Calculated properties

amorphous Si36N22C28H54 (SiCN:H, [H] = 39 at.%), reaction Si-H + H2 → Si-H + H2 of one molecule with one Si-H bond, at one Si–H bond of length 1.46 Å chosen for an energetically low product, with nearest neighbours 1 H and 3 N for the attacked atom and 1 Si for the leaving atom by transition-state theory on r2SCAN+rVV10 (remark: not checked against measurements; the glass is a bond-switching model; other bonds change too; no tunnelling or back reaction) → log10(A/s⁻¹) at 900 °C (ZPE term included in A) 11.1
hydrogenated a-Si containing 10 atomic percent hydrogen (represented by H12Si108), reaction Si-H + HF → Si-F + H2 of one molecule with one Si-H bond, for a typical Si–H bond of 1.5 Å, d(Si–H) = 1.50 Å and d(Si–Si) = 2.35, 2.36, 2.36 Å at the attacked Si, departing H coordinated to 1 Si by transition-state theory on r2SCAN+rVV10 (remark: not checked against measurements; a learned potential made the glass; no tunnelling or back reaction) → log10(A/s⁻¹) at 25 °C (ZPE term included in A) 13.2, log10 rate coefficient (s⁻¹, molecule already at the bond, 400 °C) 0.8, log10(A/s⁻¹) at 400 °C (ZPE term included in A) 12.6, log10 rate coefficient (s⁻¹, molecule already at the bond, 900 °C) 5.6, log10(A/s⁻¹) at 900 °C (ZPE term included in A) 12.4
a-SiC:H with 42 at.% H (modeled as Si40C44H60), reaction Si-CH3 + HCl → Si-Cl + CH4 of one molecule with one Si-CH3 bond, at one 1.89 Å bond picked as typical, with the attacked Si bonded to 3 C and 1 Si, and the leaving C to 3 H and 1 Si at angles of 107°, 107° and 119° to the bond by transition-state theory on r2SCAN+rVV10 (remark: not checked against measurements; the glass is a bond-switching model; the highest of 2 saddles; no tunnelling or back reaction) → log10(A/s⁻¹) at 25 °C (ZPE term included in A) 10.0, log10 rate coefficient (s⁻¹, molecule already at the bond, 400 °C) -4.6, reaction rate per bond at 400 °C in equilibrium with a gas reservoir at 1 bar (log10 of the value in s⁻¹) -7.1, log10(A/s⁻¹) at 400 °C (ZPE term included in A) 10.8, log10 rate coefficient (s⁻¹, molecule already at the bond, 900 °C) 2.2, reaction rate per bond at 900 °C in equilibrium with a gas reservoir at 1 bar (log10 of the value in s⁻¹) -1.8
amorphous organosilicate dielectric (SiCOH) with a CH2 bridge fraction of 0.25 (model composition Si32C16O48H32), reaction Si-C + HCl → Si-Cl + H-C of one molecule with one Si-C bond, one bond selected for low ETS, r = 1.87 Å, θ(Si–C–X) = 108°/108°/120°, nearest neighbors of attacked Si: 2 O and 2 C, of leaving C: 2 H and 2 Si by transition-state theory on r2SCAN+rVV10 (remark: not checked against measurements; the glass is a bond-switching model; no tunnelling or back reaction) → log10(A/s⁻¹) at 25 °C (ZPE term included in A) 12.1, log10 rate coefficient (s⁻¹, molecule already at the bond, 400 °C) 2.2, reaction rate per bond at 400 °C in equilibrium with a gas reservoir at 1 bar (log10 of the value in s⁻¹) -3.0, log10(A/s⁻¹) at 400 °C (ZPE term included in A) 12.5, log10 rate coefficient (s⁻¹, molecule already at the bond, 900 °C) 6.7, reaction rate per bond at 900 °C in equilibrium with a gas reservoir at 1 bar (log10 of the value in s⁻¹) 0.8
amorphous Si2N2O network, reaction Si-O + H2O → Si-OH + H-O of one molecule with one Si-O bond, for one 1.63 Å Si–O bond selected for low transition-state energy, attacked Si coordinated by 3 O and 1 N, leaving O by 2 Si, Si–O–Si angle 122° by transition-state theory on r2SCAN+rVV10 (remark: not checked against measurements; a learned potential made the glass; the attacked bond doesn't fully break; no tunnelling or back reaction) → log10(A/s⁻¹) at 900 °C (ZPE term included in A) 13.3
a-SiBCN containing 8 at.% H (Si28B24N54C8H10 cell), reaction B-N + H2O → B-OH + H-N of one molecule with one B-N bond, at one 1.44 Å bond picked for a low product, with the attacked B bonded to 2 N and 1 C, and the leaving N to 1 H and 2 B at angles of 104° and 114° to the bond by transition-state theory on r2SCAN+rVV10 (remark: not checked against measurements; the glass is a bond-switching model; no tunnelling or back reaction) → log10(A/s⁻¹) at 25 °C (ZPE term included in A) 14.1, log10(A/s⁻¹) at 400 °C (ZPE term included in A) 13.2, log10(A/s⁻¹) at 900 °C (ZPE term included in A) 13.0
a-SiOCN containing 11 at.% H (Si40O40N18C10H14 cell), reaction Si-O + H2 → Si-H + H-O of one molecule with one Si-O bond, for one 1.67 Å Si–O bond selected for low transition-state energy, attacked Si coordinated by 3 O and 1 C, leaving O by 2 Si, Si–O–Si angle 158° by transition-state theory on r2SCAN+rVV10 (remark: not checked against measurements; the glass is a bond-switching model; other bonds change too; the highest of 2 saddles; rough, as the saddle's unstable mode wasn't resolved; no tunnelling or back reaction) → log10(A/s⁻¹) at 900 °C (ZPE term included in A) 10.2
organosilicate glass (SiCOH) with one methyl group to three Si (modelled as Si30C10O55H30), reaction Si-CH3 + HCl → Si-Cl + CH4 of one molecule with one Si-CH3 bond, at one 1.84 Å bond picked for a low transition state, with the attacked Si bonded to 3 O and 1 C, and the leaving C to 3 H and 1 Si at angles of 111°, 111° and 111° to the bond by transition-state theory on r2SCAN+rVV10 (remark: not checked against measurements; the glass is a bond-switching model; no tunnelling or back reaction) → log10(A/s⁻¹) at 25 °C (ZPE term included in A) 12.4, log10 rate coefficient (s⁻¹, molecule already at the bond, 400 °C) -2.2, reaction rate per bond at 400 °C in equilibrium with a gas reservoir at 1 bar (log10 of the value in s⁻¹) -6.0, log10(A/s⁻¹) at 400 °C (ZPE term included in A) 12.4, log10 rate coefficient (s⁻¹, molecule already at the bond, 900 °C) 4.0, reaction rate per bond at 900 °C in equilibrium with a gas reservoir at 1 bar (log10 of the value in s⁻¹) -0.9